Simulation summary

Within r2SCAN+rVV10, Si2Cl6 adsorbed on Si(111), with one H on each top Si atom (coverage 0.87 per nm², intact) is found to have a shortest nonbonded distance from adsorbate Cl to surface H of 2.96 Å, a largest change in Si-Cl bond length on adsorption of 0.003 Å and a largest change in Si-Si bond length on adsorption of 0.000 Å.

Within r2SCAN meta-GGA, the metal atom (of those within 4 Å) whose 1s level changes most at an O vacancy (charge +2) in amorphous indium gallium oxide with an atomic In:Ga ratio of 1:5 (remark: such values missed their lab check; a learned potential made the glass; some sites include a lasting rearrangement of the glass) is found to have a size of the quadrupole coupling C_Q of ⁷¹Ga (mean over 6 sites where that is Ga) of 22.5 MHz, a size of the quadrupole coupling C_Q of ⁷¹Ga (lowest of 6 sites where that is Ga) of 10.5 MHz, a size of the quadrupole coupling C_Q of ⁷¹Ga (highest of 6 sites where that is Ga) of 34.6 MHz and a scatter (1σ) of the size of the quadrupole coupling C_Q of ⁷¹Ga (over 6 sites where that is Ga) of 8.3 MHz.